{"compound": "a-TiO₂ with an OH site density of 4.1 sites/nm²", "system": "reaction C2H3O2* + H2O → AcOH + OH* at a full inhibitor layer of acetic acid (bound by AcOH + OH* → C2H3O2* + H2O; 4.1 per nm²), 1.46 nm² surface unit cell, gas-phase pressure of 10 Pa", "method": "transition-state theory on r2SCAN+rVV10", "remark": "this method missed its lab check on layers' densities and losses; includes a rearrangement of the surface; one patch of a glass that a learned potential made; the loss may only thin the layer", "log10 of the net rate per site in s⁻¹, ignoring competing reactions (150 °C)": -0.3, "log10 of the net rate per site in s⁻¹, ignoring competing reactions (250 °C)": 0.9, "log10 of the net rate per site in s⁻¹, ignoring competing reactions (350 °C)": 1.8, "log10 of the net rate per site in s⁻¹, ignoring competing reactions (450 °C)": 2.4}
{"compound": "methylated amorphous SiO2 (a model of SiOCH), with 2.8 Si-CH3 and 1.4 OH per nm²", "system": "reaction C-H* + RuO4 → C-(RuO4·H)* at a full inhibitor layer of (dimethylamino)trimethylsilane (bound by SiMe3(NMe2) + H* → SiC3H9* + C2H7N; 0.7 per nm²), 1.45 nm² cell, gas at 10 Pa", "method": "transition-state theory on ωB97M-V//r2SCAN+rVV10", "remark": "not checked against measurements; its electronic state is in doubt; one patch of a glass that a learned potential made; the product can fall back, so it assumes a further step that takes 1 s; the slab may have a lower form; with estimated vibrations", "log10 of the net rate per site in s⁻¹, ignoring competing reactions (150 °C)": -8.7, "log10 of the net rate per site in s⁻¹, ignoring competing reactions (250 °C)": -6.9, "log10 of the net rate per site in s⁻¹, ignoring competing reactions (350 °C)": -5.7}
{"compound": "Cu₂O(100) with a bridging OH density of 5.6 nm⁻², as a model of the native oxide on Cu", "system": "reaction Ru(tmm)(CO)3 → Ru(tmm)(CO)2* + CO (Ru(tmm)(CO)3 = tricarbonyl(trimethylenemethane)ruthenium) at a full inhibitor layer of aniline (bound by aniline + OH* → C6H6N* + H2O; 4.2 per nm²), 1.43 nm² surface unit cell, gas-phase pressure of 10 Pa", "method": "transition-state theory on optB88-vdW//r2SCAN+rVV10", "remark": "not checked against measurements; from a constrained structure, not a true saddle; the final products' energy is unknown; with estimated vibrations", "log10 of the net rate per site in s⁻¹, ignoring competing reactions (150 °C)": -44.7, "log10 of the net rate per site in s⁻¹, ignoring competing reactions (250 °C)": -36.4, "log10 of the net rate per site in s⁻¹, ignoring competing reactions (350 °C)": -30.7}
{"compound": "clean (100)-oriented TiN surface", "system": "reaction [CH3O]* + Ru(dmbd)(CO)3 → [CH3O]Ru(dmbd)(CO)2* + CO (Ru(dmbd)(CO)3 = tricarbonyl(2,3-dimethylbutadiene)ruthenium) at a full inhibitor layer of trimethoxy(propyl)silane (bound by Si(nPr)(OMe)3 → SiC5H13O2* + CH3O*; 1.7 per nm²), less one molecule per cell,, 1.78 nm² surface unit cell, gas-phase pressure of 10 Pa", "method": "transition-state theory on optB88-vdW//r2SCAN+rVV10", "remark": "not checked against measurements; a spectator ligand has slipped on or left its metal; from a constrained structure, not a true saddle; its electronic state is in doubt; the constraint may raise the top; with estimated vibrations", "log10 of the net rate per site in s⁻¹, ignoring competing reactions (150 °C)": -16.6, "log10 of the net rate per site in s⁻¹, ignoring competing reactions (250 °C)": -12.0, "log10 of the net rate per site in s⁻¹, ignoring competing reactions (350 °C)": -10.6}
{"compound": "a-Al₂O₃ with an OH site density of 7.2 sites/nm²", "system": "reaction [C11H19O2]* + Mo(CO)6 → [C11H19O2]Mo(CO)5* + CO at a full inhibitor layer of 2,2,6,6-tetramethyl-3,5-heptanedione (enol) (bound by Hthd + OH* → C11H19O2* + H2O; 1.8 per nm²), less one molecule per cell,, 1.11 nm² surface unit cell, gas-phase pressure of 10 Pa", "method": "transition-state theory on optB88-vdW//r2SCAN+rVV10", "remark": "not checked against measurements; one patch of a glass that a learned potential made; the slab has a lower form; with estimated vibrations", "log10 of the net rate per site in s⁻¹, ignoring competing reactions (150 °C)": -12.7, "log10 of the net rate per site in s⁻¹, ignoring competing reactions (250 °C)": -10.4, "log10 of the net rate per site in s⁻¹, ignoring competing reactions (350 °C)": -8.9}
{"compound": "hydroxylated m-ZrO₂(1̄11), bridging OH coverage 4.5 nm⁻²", "system": "reaction O-[C6H11]* + Ru(EtCp)2 → O-Ru(EtCp)* + [C6H11]EtCp (Ru(EtCp)2 = bis(ethylcyclopentadienyl)ruthenium) at a full inhibitor layer of 3-hexyne (bound by hexyne + H* → C6H11*; 3.0 per nm²), less one molecule per cell,, 1.33 nm² surface unit cell, gas-phase pressure of 10 Pa", "method": "transition-state theory on optB88-vdW//r2SCAN+rVV10", "remark": "not checked against measurements; from a constrained structure, not a true saddle; other bonds change too; the reference layer relaxed to a lower form; the separated products may be too high; with estimated vibrations", "log10 of the net rate per site in s⁻¹, ignoring competing reactions (150 °C)": -28.1, "log10 of the net rate per site in s⁻¹, ignoring competing reactions (250 °C)": -23.1, "log10 of the net rate per site in s⁻¹, ignoring competing reactions (350 °C)": -19.7}
{"compound": "bare Ru(0001)", "system": "reaction MoO2Cl2 → MoOCl2* + O* at a full inhibitor layer of pyridine (bound by pyridine → pyridine*; 2.5 per nm²), 1.57 nm² cell, gas at 10 Pa", "method": "transition-state theory on rev-vdW-DF2//r2SCAN+rVV10", "remark": "not checked against measurements; the product can fall back, so it assumes a further step that takes 1 s; with estimated vibrations", "log10 of the net rate per site in s⁻¹, ignoring competing reactions (250 °C)": -8.3, "log10 of the net rate per site in s⁻¹, ignoring competing reactions (400 °C)": -6.9, "log10 of the net rate per site in s⁻¹, ignoring competing reactions (550 °C)": -7.9}
{"compound": "bare Mo(110) surface", "system": "reaction [C5H7O2]* + Mo(NMe2)4 → NMe2* + [C5H7O2]Mo(NMe2)3* (Mo(NMe2)4 = tetrakis(dimethylamido)molybdenum) at a full inhibitor layer of acetylacetone (enol) (bound by Hacac → C5H7O2* + ½ H2; 3.3 per nm²), less one molecule per cell,, 1.54 nm² surface unit cell, gas-phase pressure of 10 Pa", "method": "transition-state theory on optB88-vdW//r2SCAN+rVV10", "remark": "not checked against measurements; an unconfirmed saddle; the product can fall back, so it assumes a further step that takes 1 s; the reference layer relaxed to a lower form; with estimated vibrations", "log10 of the net rate per site in s⁻¹, ignoring competing reactions (150 °C)": -38.8, "log10 of the net rate per site in s⁻¹, ignoring competing reactions (250 °C)": -34.7, "log10 of the net rate per site in s⁻¹, ignoring competing reactions (350 °C)": -31.9}
{"compound": "a-Si₃N₄ (F: 4.3 nm⁻², NH: 4.3 nm⁻²)", "system": "reaction MoF6 → MoF5* + F* (opening one of the surface's Si-N bonds), 1.16 nm² surface unit cell, gas-phase pressure of 10 Pa", "method": "transition-state theory on HSE06-D3(BJ)//r2SCAN+rVV10", "remark": "r2SCAN+rVV10 missed its lab check on sticking probabilities; a higher saddle may lie on the way; its edge-sharing tetrahedra may be unusually reactive; no saddle was found; one patch of a glass that a learned potential made; the product can fall back, so it assumes a further step that takes 1 s; the slab has a lower form", "log10 of the net rate per site in s⁻¹, ignoring competing reactions (150 °C)": 0.4, "log10 of the net rate per site in s⁻¹, ignoring competing reactions (250 °C)": -2.1, "log10 of the net rate per site in s⁻¹, ignoring competing reactions (350 °C)": -3.7, "log10 of the net rate per site in s⁻¹, ignoring competing reactions (450 °C)": -4.9}
{"compound": "bare TiSi₂ (C54) (001)", "system": "reaction [C4H9O3P]* + Ru(tmm)(CO)3 → [C4H9O3P]Ru(tmm)(CO)2* + CO (Ru(tmm)(CO)3 = tricarbonyl(trimethylenemethane)ruthenium) at a full inhibitor layer of butylphosphonic acid (bound by BuPO3H2 → PC4H10O3* + H*; 3.8 per nm²), 1.57 nm² surface unit cell, gas-phase pressure of 10 Pa", "method": "transition-state theory on optB88-vdW//r2SCAN+rVV10", "remark": "not checked against measurements; the slab has a lower form; with estimated vibrations", "log10 of the net rate per site in s⁻¹, ignoring competing reactions (150 °C)": -16.7, "log10 of the net rate per site in s⁻¹, ignoring competing reactions (250 °C)": -14.0, "log10 of the net rate per site in s⁻¹, ignoring competing reactions (350 °C)": -12.0}
{"compound": "amorphous WO₃ surface bearing 4.1 OH groups per square nanometer, a model of the native oxide on W metal", "system": "reaction C2H5O* → C2H4O + H* at a full inhibitor layer of ethanol (bound by EtOH + OH* → C2H5O* + H2O; 3.4 per nm²), surface cell area 1.46 nm²", "method": "transition-state theory on HSE06-D3(BJ)//r2SCAN+rVV10", "remark": "r2SCAN+rVV10 missed its lab check on layers' densities and losses; its electronic state is in doubt; may be too low, as electrons probably enter the slab's coarsely sampled conduction band; one patch of a glass that a learned potential made; the loss may only thin the layer; with estimated vibrations", "log10 of the net rate per site in s⁻¹, ignoring competing reactions (150 °C)": -16.6, "log10 of the net rate per site in s⁻¹, ignoring competing reactions (250 °C)": -10.3, "log10 of the net rate per site in s⁻¹, ignoring competing reactions (350 °C)": -6.1, "log10 of the net rate per site in s⁻¹, ignoring competing reactions (450 °C)": -3.2}
{"compound": "a-HfO₂ with an OH site density of 6.7 sites/nm²", "system": "reaction O-H* + HfCp2Me2 → O-Hf(C5H5)Me2* + CpH (HfCp2Me2 = bis(cyclopentadienyl)dimethylhafnium) at a full inhibitor layer of aniline (bound by aniline + OH* → C6H6N* + H2O; 4.2 per nm²), 1.19 nm² surface unit cell, gas-phase pressure of 10 Pa", "method": "transition-state theory on HSE06-D3(BJ)//r2SCAN+rVV10", "remark": "not checked against measurements; from a constrained structure, not a true saddle; one patch of a glass that a learned potential made; the final products' energy is unknown; with estimated vibrations", "log10 of the net rate per site in s⁻¹, ignoring competing reactions (150 °C)": -69.1, "log10 of the net rate per site in s⁻¹, ignoring competing reactions (250 °C)": -56.4, "log10 of the net rate per site in s⁻¹, ignoring competing reactions (350 °C)": -47.8}